Simulation summary

r²SCAN+rVV10 predicts that Sc4Ge4NO2F27 [P1, no. 1] has a crystal density of 3.07 g/cm³ and a cohesive energy (E_coh) of 4.86 eV per atom.

DFT (r2SCAN) gives Sc2Ta2N [P4/nmm, no. 129] a crystal density of 9.41 g/cm³, an energy relative to the most stable decomposition products of 110 meV per atom, a cohesive energy (E_coh) of 6.53 eV per atom and a density of states at the Fermi level of 0.97 per eV per atom.

DFT (r2SCAN) predicts that Tb6CrBiTe [P-6, no. 174] has a crystal density of 8.60 g/cm³ and a density of states at the Fermi level of 0.375 per eV per atom.

r²SCAN+rVV10 gives XeBr2 [Cmmm] a crystal density of 3.65 g/cm³, an energy relative to the most stable decomposition products of 81 meV per atom and a cohesive energy (E_coh) of 0.96 eV per atom.

r²SCAN+rVV10 gives In2VAsSe6 [Imma, no. 74] a crystal density of 5.44 g/cm³, an energy relative to the most stable decomposition products of 59 meV per atom, a cohesive energy (E_coh) of 3.52 eV per atom and a density of states at the Fermi level of 0.15 per eV per atom.

r²SCAN+U predicts that Mn2OF2 [C2/c, no. 15] has a crystal density of 4.33 g/cm³.

r²SCAN+rVV10 gives In2GeSe2 [P3m1, no. 156] a crystal density of 5.45 g/cm³, an energy relative to the most stable decomposition products of 1 meV per atom and a cohesive energy (E_coh) of 3.47 eV per atom.

r²SCAN+U+rVV10 predicts that Bi2CoSnO6 [P2_1/c, no. 14] has a crystal density of 8.69 g/cm³ and an energy relative to the most stable decomposition products of 18 meV per atom.

DFT (r2SCAN) predicts that Sr2La2O5 [C2/m, no. 12] has a crystal density of 5.55 g/cm³, an energy relative to the most stable decomposition products of 60 meV per atom and a cohesive energy (E_coh) of 6.16 eV per atom.

DFT (r2SCAN) gives ScMoN2 [P63mc] a crystal density of 6.53 g/cm³, an energy relative to the most stable decomposition products of 57 meV per atom and a cohesive energy (E_coh) of 6.12 eV per atom.

DFT (r2SCAN) predicts that Hf6V2Ge [C2/m, no. 12] has a crystal density of 11.57 g/cm³, an energy relative to the most stable decomposition products of 64 meV per atom, a cohesive energy (E_coh) of 5.89 eV per atom and a density of states at the Fermi level of 0.80 per eV per atom.

DFT (r2SCAN) predicts that Zn3CoTaN4 [P-1] has a crystal density of 7.55 g/cm³, an energy relative to the most stable decomposition products of 210 meV per atom and a cohesive energy (E_coh) of 4.29 eV per atom.

DFT (r2SCAN) gives LaAg5In2 [Cm, no. 8] a crystal density of 8.85 g/cm³, an energy relative to the most stable decomposition products of 14 meV per atom, a cohesive energy (E_coh) of 3.13 eV per atom and a density of states at the Fermi level of 0.43 per eV per atom.

DFT (r2SCAN) predicts that Fe2CoGa5 [P4/mmm, no. 123] has a crystal density of 8.08 g/cm³, an energy relative to the most stable decomposition products of 161 meV per atom, a cohesive energy (E_coh) of 3.52 eV per atom and a density of states at the Fermi level of 0.41 per eV per atom.

DFT (r2SCAN) gives RhVO4 [Pnc2, no. 30] a crystal density of 6.01 g/cm³ and a cohesive energy (E_coh) of 5.42 eV per atom.

r²SCAN+rVV10 gives AlTiNS2 [P3m1, no. 156] a crystal density of 3.31 g/cm³, an energy relative to the most stable decomposition products of 76 meV per atom, a cohesive energy (E_coh) of 5.43 eV per atom and a density of states at the Fermi level of 0.10 per eV per atom.

r²SCAN+U gives FeVO4 [Pc] a crystal density of 4.52 g/cm³ and an energy relative to the most stable decomposition products of 68 meV per atom. As measured, FeVO4 (P-1) has a density of 3650 kg/m³.

r²SCAN+rVV10 predicts that GeRu2O7 [P-1, no. 2] has a crystal density of 6.33 g/cm³, an energy relative to the most stable decomposition products of 113 meV per atom, a cohesive energy (E_coh) of 4.95 eV per atom and a density of states at the Fermi level of 0.31 per eV per atom.

DFT (r2SCAN) predicts that ThMn4Sb12 [Im-3, no. 204] has a crystal density of 7.31 g/cm³, an energy relative to the most stable decomposition products of 120 meV per atom, a cohesive energy (E_coh) of 3.06 eV per atom and a density of states at the Fermi level of 0.62 per eV per atom.

DFT (r2SCAN) predicts that SiO2 [Pnma, no. 62] has a crystal density of 2.88 g/cm³, an energy relative to the most stable decomposition products of 183 meV per atom and a cohesive energy (E_coh) of 6.29 eV per atom. Experiment gives SiO2 (amorphous) a density of 2.27 g/cm³ (300 K). Experiment gives SiO2 (amorphous, silica glass) a cohesive energy of 6.42 eV per atom (mean atomisation enthalpy).

DFT (r2SCAN) gives beta-PtO2 a crystal density of 11.73 g/cm³ and a cohesive energy (E_coh) of 4.41 eV per atom. As measured, PtO2 (P-3m1) has a density of 10.2 g/cm³.

r²SCAN+rVV10 gives Bi2Cu2Se5 [R-3m, no. 166] a crystal density of 6.99 g/cm³, an energy relative to the most stable decomposition products of 20 meV per atom, a cohesive energy (E_coh) of 3.29 eV per atom and a density of states at the Fermi level of 0.26 per eV per atom.

r²SCAN+rVV10 gives IrWO5 [Cc, no. 9] a crystal density of 9.57 g/cm³, an energy relative to the most stable decomposition products of 54 meV per atom, a cohesive energy (E_coh) of 6.02 eV per atom and a density of states at the Fermi level of 0.25 per eV per atom.

r²SCAN+U gives BaNi2Cl6 [P-1, no. 2] a crystal density of 3.11 g/cm³ and an energy relative to the most stable decomposition products of 30 meV per atom.

r²SCAN+rVV10 predicts that LuVBi2 [P-3m1, no. 164] has a crystal density of 9.96 g/cm³, an energy relative to the most stable decomposition products of 46 meV per atom, a cohesive energy (E_coh) of 4.09 eV per atom and a density of states at the Fermi level of 0.41 per eV per atom.

r²SCAN+rVV10 predicts that Si2Sb2Te [Cmc2_1, no. 36] has a crystal density of 4.83 g/cm³, an energy relative to the most stable decomposition products of 176 meV per atom and a cohesive energy (E_coh) of 3.42 eV per atom.

DFT (r2SCAN) gives Co2Ni6Cu2H5 [R-3m] a crystal density of 8.47 g/cm³, an energy relative to the most stable decomposition products of 46 meV per atom, a cohesive energy (E_coh) of 3.76 eV per atom and a density of states at the Fermi level of 0.50 per eV per atom.

r²SCAN+rVV10 gives Cu2Ta2Se5 [P2, no. 3] a crystal density of 7.49 g/cm³, an energy relative to the most stable decomposition products of 36 meV per atom, a cohesive energy (E_coh) of 4.96 eV per atom and a density of states at the Fermi level of 0.21 per eV per atom.

DFT (r2SCAN) predicts that TaMn7Ni8As8 [Pm, no. 6] has a crystal density of 8.21 g/cm³, an energy relative to the most stable decomposition products of 21 meV per atom, a cohesive energy (E_coh) of 4.18 eV per atom and a density of states at the Fermi level of 0.35 per eV per atom.

r²SCAN+rVV10 predicts that Ni3PdSb3 [Cmcm] has a crystal density of 9.32 g/cm³, an energy relative to the most stable decomposition products of 64 meV per atom, a cohesive energy (E_coh) of 4.17 eV per atom and a density of states at the Fermi level of 0.50 per eV per atom.

r²SCAN+U predicts that BaPbCr2O5 [P-1] has a crystal density of 6.50 g/cm³ and an energy relative to the most stable decomposition products of 26 meV per atom.

r²SCAN+U predicts that CuZnMnGaO4 [I-4] has a crystal density of 5.43 g/cm³.